When the aqueous reaction with reactants CH<sub>3</sub>C(O)OOH and SiH(OH)(SiH<sub>3</sub>)<sub>2</sub> and products CH<sub>3</sub>COOH and Si(OH)<sub>2</sub>(SiH<sub>3</sub>)<sub>2</sub> (solutes in molecular (undissociated) form, 1 M in pure water, implicit solvation only) is calculated with PBE0-D3(BJ)/SMD//B3LYP-D4 (remark: checked against only a few measurements), the Gibbs energy of reaction at 25 °C is -424.0 kJ/mol.
When an O atom (bonded to 2 In and 1 Ga; 3.21 Å from the defect) at interstitial H (charge -1; as a hydroxyl; nearest metals Ga at 2.5 Å, Zn at 2.5 Å, In at 2.6 Å, In at 2.6 Å and Zn at 3.3 Å) in non-crystalline InGaZnO<sub>4</sub> formed by cooling at 3 kelvin per picosecond is calculated with r2SCAN (remark: not checked against measurements; a learned potential made the glass; it may ionize in a larger cell; metals trap two of the electrons, and in HSE06 such forms are almost never as stable as charge +1; without the cell's charged background, about 0.2 eV higher per unit of positive charge; with the core hole its sign may differ), the initial-state O 1s binding-energy shift (relative to its element's mean in the defect-free film) is -0.39 eV and the initial-state O 1s binding-energy shift (relative to the same atom without the defect) is -0.19 eV.
When the W<sub>i</sub> defect in GaN is calculated with DD-RSH-CAM (remark: a lower state may be missing; spin-orbit coupling matters here, and is left out; less sure for a partly filled d or f shell; this method missed its lab check), the transition level above valence band (+4/+3) is 1.45 eV, the transition level below conduction band (+4/+3) is 2.18 eV, the transition level above valence band (+3/+2) is 2.00 eV, the transition level below conduction band (+3/+2) is 1.63 eV, the transition level above valence band (+2/0) is 3.24 eV and the transition level below conduction band (+2/0) is 0.39 eV.
When a vdW heterojunction of 1L PtSe<sub>2</sub> on 1L GaSe with antiparallel AbbA-CbA stacking order (stacking sequence read from the bottom up, capital letters denote anions, lattice-matched by strain) is calculated with rev-vdW-DF2 with spin-orbit coupling (remark: not checked against measurements), the valence band maximum relative to the vacuum above (at 0.25 of the way from Γ to K) is -5.528 eV, the share of the valence band maximum on layer 1 from the bottom is 32 %, the share of the valence band maximum on layer 2 from the bottom is 68 %, the conduction band minimum relative to the vacuum above (at 0.48 of the way from Γ to M) is -4.551 eV, the share of the conduction band minimum on layer 1 from the bottom is 8 % and the share of the conduction band minimum on layer 2 from the bottom is 92 %.
When gaseous GaMe(NMe2)2 (name: bis(dimethylamido)(methyl)gallium) is calculated with ωB97M-V//ωB97X-D3(BJ) (remark: not checked against measurements), the adiabatic ionization energy is 7.28 eV.
When the gas-phase dissociative ionization e⁻ + SiH(NMe2)2 → Si(NMe2)2⁺ + H + 2 e⁻ is calculated with B2GP-PLYP-D3(BJ)//ωB97X-D3(BJ) (remark: not checked against measurements), the thermochemical threshold energy at 0 K is 9.21 eV.
When an O atom (bonded to 3 Ga; 2.79 Å from the defect) at an O vacancy (charge +2; the missing O was bonded to 3 Ga; nearest metals Ga at 2.6 Å, Ga at 2.8 Å, Ga at 2.8 Å, Ga at 3.0 Å and Ga at 3.2 Å) in amorphous-phase Ga<sub>2</sub>O<sub>3</sub> is calculated with r2SCAN (remark: not checked against measurements; a learned potential made the glass; without the cell's charged background, about 0.2 eV higher per unit of positive charge; with the core hole its sign may differ), the initial-state O 1s binding-energy shift (relative to its element's mean in the defect-free film) is 0.48 eV and the initial-state O 1s binding-energy shift (relative to the same atom without the defect) is 0.19 eV.
We ran HSE06-D3//r2SCAN+rVV10 on butanal adsorbed on Si(100)-(2×1), with one Cl on each dimer atom (coverage 0.85 per nm², reacted: its O on 1 Si, 1 of its C on 1 Si, inserted into a surface bond, and in the surface 1 Si-Si bond opened) (remark: not checked against measurements; other products may be lower) and found that its reactive adsorption energy from the gas (negative if exothermic) is -1.16 eV.
We ran HSE06 on the As<sub>Ta</sub> defect in LiNbO3-type LiO<sub>3</sub>Ta (Δμ<sub>i</sub> = 0 for all elements, relative to the elemental phases) (remark: a hybrid suits this metal reservoir poorly; not checked against measurements) and found that its formation energy with Fermi level in mid gap is 6.91 eV, its most stable charge with Fermi level in mid gap is 0.00 e, its formation energy with Fermi level at valence band top (charge +1) is 6.03 eV, its formation energy with Fermi level at valence band top (charge 0) is 6.91 eV and its formation energy with Fermi level at valence band top (charge -2) is 14.47 eV.
We ran harmonic transition-state theory on rev-vdW-DF2 on decomposition of adsorbed CH<sub>3</sub>C(O)NC to adsorbed CH<sub>3</sub>CO and adsorbed CN on the Ru(0001) surface (remark: this method missed its lab check on barriers) and found that its log10 of the forward rate constant in s⁻¹ (200 °C) is 3.5, its log10 of the forward rate constant in s⁻¹ (300 °C) is 5.1, its log10 of the forward rate constant in s⁻¹ (400 °C) is 6.3 and its log10 of the backward rate constant in s⁻¹ (300 °C, per site at unit coverages) is 4.3.
When the P<sub>Al</sub> defect in AlAs (+2 charge state, 1 × 10²⁰ defects per cm³, excluding phonon scattering by free carriers) is calculated with HSE06 (partly with r2SCAN force constants) + T-matrix and Boltzmann transport (remark: the same calculation in r2SCAN missed its lab check on dopants that give free carriers), the mean phonon-defect scattering rate from the mass change alone (0.5 THz) is 4.5e-05 ns⁻¹, the mean phonon-defect scattering rate from the mass change alone (1 THz) is 0.00081 ns⁻¹, the mean phonon-defect scattering rate from the mass change alone (1.5 THz) is 0.0051 ns⁻¹, the mean phonon-defect scattering rate from the mass change alone (2 THz) is 0.024 ns⁻¹, the mean phonon-defect scattering rate from the mass change alone (3 THz) is 0.26 ns⁻¹ and the mean phonon-defect scattering rate from the mass change alone (4 THz) is 0.22 ns⁻¹.
We ran r2SCAN on the Cr<sub>i</sub> defect in cubic O<sub>3</sub>SrTi [Pm-3m, No. 221] and found that its Bader charge of the Cr atom (defect charge +6) is 2.09 e, its Bader charge of the Cr atom (defect charge +5) is 1.98 e, its Bader charge of the Cr atom (defect charge +4) is 1.84 e, its Bader charge of the Cr atom (defect charge +3) is 1.66 e and its Bader charge of the Cr atom (defect charge +2) is 1.35 e.